DFT results

With PBE0-D3(BJ)//ωB97X-D3(BJ), we obtain for the gas-phase ion-pair formation e⁻ + LaBr3 → LaBr2⁺ + Br⁻ + e⁻ (remark: not checked against measurements) a thermochemical threshold Eth(0 K) of 7.31 eV.
With r2SCAN ΔSCF, we obtain for an In atom (neighbours O at 2.03, 2.17, 2.20, 2.28 and 2.42 Å; H at 1.80 Å; nearest metal Ga at 2.96 Å; 1.8 Å from the defect) at interstitial H (charge -1; as H on metal; nearest metals In at 1.8 Å, Zn at 1.9 Å, Zn at 2.1 Å, Zn at 2.3 Å and In at 3.2 Å) in amorphous phase of InGaZnO4 (3 K/ps quench) (remark: not checked against measurements; a learned potential made the glass; usually not the lowest form at this charge; includes a lasting rearrangement of the glass; without the cell's charged background, about 0.2 eV higher per unit of positive charge) an In 3d core-level shift (CLS) from the mean In binding energy in the pristine film of -0.35 eV.